First-principles data

According to DFT (PBEsol), half-Heusler NiLuSb (pressure: 4 GPa) (remark: without LO-TO splitting) has a highest phonon wavenumber at q = 0 (without LO–TO splitting) of 210 cm-1. At the DFT (PBEsol) level, rhombohedral Ni2Mo3V3 (R32, No. 155) (remark: without LO-TO splitting) shows a highest phonon wavenumber at q = 0 (without LO–TO splitting) of 314 cm-1. According to DFT (PBEsol), WCo2 (Immm) (remark: without LO-TO splitting) has a highest phonon wavenumber at q = 0 (without LO–TO splitting) of 240 cm-1. According to SevenNet-l3i5 (machine-learned potential), cubic Sn8PtIn3 (Pm-3m, No. 221) (remark: without LO-TO splitting) has a highest phonon wavenumber at q = 0 (without LO–TO splitting) of 148 cm-1. At the DFT (PBEsol) level, Ta7Mo (Cmmm) (-1.6% biaxial strain in the (010) plane) (remark: without LO-TO splitting) shows a highest phonon wavenumber at q = 0 (without LO–TO splitting) of 208 cm-1. At the DFT (PBEsol) level, MgNiAgIn (F-43m) (remark: without LO-TO splitting) shows a highest phonon wavenumber at q = 0 (without LO–TO splitting) of 244 cm-1. At the DFT (PBEsol) level, cubic CaNaCs2F6 (Fm-3m, No. 225) (pressure: 6 GPa) (remark: without LO-TO splitting) shows a highest phonon wavenumber at q = 0 (without LO–TO splitting) of 449 cm-1. At the DFT (PBEsol) level, orthorhombic AlZn2Ba2 (Immm, No. 71) (same cell size and shape as Sr2Zn2Al) (remark: without LO-TO splitting) shows a highest phonon wavenumber at q = 0 (without LO–TO splitting) of 275 cm-1.